vdW-DF predicts that W2SSeTe2 in P3m1 (remark: doubtful: it includes the strain energy of another functional's geometry) has an E_f of -0.18 eV per atom.

PET-OMat-S (machine-learned potential) predicts that InAuSb2 in R3m has an E_f of 0.03 eV per atom.

r2SCAN predicts that CdTaVO6 in P-1 (P-1 ordering, 33% unlike pairs) (remark: doubtful: it includes the strain energy of another functional's geometry) has an E_f of -2.51 eV per atom.

PBE gives Pt3Cd3Ga2 in Pmm2 (remark: doubtful: it includes the strain energy of another functional's geometry) an E_f of -0.17 eV per atom.

r2SCAN gives La2Co3AuSi4 in P-4m2 (remark: doubtful) an E_f of -0.65 eV per atom.

WC gives Sn2TaNb3Ge4Sb2 in I4mm an E_f of -0.28 eV per atom.

MACE-MPA-0 (machine-learned potential) gives TaGeSi in P4mm an E_f of -0.28 eV per atom.

rev-vdW-DF2 gives GeSc2SeTe3 in R3m an E_f of -0.97 eV per atom.

PW91 predicts that MoB2 in P63/mmc (remark: doubtful: it includes the strain energy of another functional's geometry) has an E_f of -0.43 eV per atom. When MoB2 (hexagonal, P6/mmm) is measured, the formation enthalpy is -96.3 kJ/mol, or -0.333 eV/atom (298 K).

r2SCAN predicts that PdTeSe in P3m1 (remark: doubtful: it includes the strain energy of another functional's geometry) has an E_f of -0.32 eV per atom.

r2SCAN gives Sr2HfTiO6 in P4/mmm (remark: doubtful: it includes the strain energy of another functional's geometry) an E_f of -3.58 eV per atom.

PBE gives TiSi4C5 in R3m an E_f of -0.20 eV per atom.